First-principles data

| Formula | System | Theory | Remark | Result |
|---|---|---|---|---|
| bare monoclinic HfO2(001) | C atom (bonded to 3 H and In, and to Hf of the surface) of intact adsorbed InMe3, coverage 0.95 per nm² | r2SCAN on r2SCAN+rVV10 geometries | the surface is metastable, as it has a lower form | ground-state Bader charge of C -0.57 e; Bader charge on C in the core-hole state, including the charge of the hole -1.32 e; change in adsorbate Bader electron population from the ground state to the core-hole state (overestimates electron transfer) 0.24 |
| amorphous Ga-Zn oxide (Ga:Zn = 1:1) | O atom (bonded to 2 Ga and 1 Zn; 2.80 Å from the defect) at an O vacancy holding one H (charge -1; as H on metal; the missing O was bonded to 2 Ga and 1 Zn; nearest metals Ga at 1.9 Å, Zn at 2.1 Å, Ga at 2.6 Å, Zn at 3.0 Å and Zn at 3.1 Å) | LAK on r2SCAN geometries | such values missed their lab check; a learned potential made the glass; metals trap two of the electrons | ¹⁷O quadrupolar coupling constant C_Q 4.72 MHz |